DFT results

* Cr2AsBr2I in Pmm2: r2SCAN+rVV10 magnetic moment per atom 1.0 μB/atom